BaSnS3 in Pnma, Sn on Ba's site, in the growth that favours it most by r2SCAN+rVV10 with HSE06 band edges (remark: further charges may be stable) => energy of defect formation with the Fermi level at the gap centre 0.06 eV
TiSn9O20 in C2/m, Pm on Sn's site, site 4i at 0.2 0 0.2 by r2SCAN with HSE06 band edges (remark: further charges may be stable) => unpaired electron count excluding 4f shells at charge 0 1, unpaired electron count excluding 4f shells at charge -1 0.00
ordered ZnSe0.5S0.5 in P-4m2, No. 115, Li dopant on a Zn site (LiZn) by r2SCAN with HSE06 band edges (remark: further charges may be stable) => charge-state transition level (1-/0) referenced to the VBM 0.40 eV, charge-state transition level (1-/0) under the CBM 2.36 eV
Cs3AlP2 (cesium aluminum phosphide) in P21/c, No. 14, (100) slab, top layer Cs, then Cs, from the bulk band edges by HSE06 (remark: The ionisation energy lies outside the usual range, so it may be wrong) => ionization potential 2.28 eV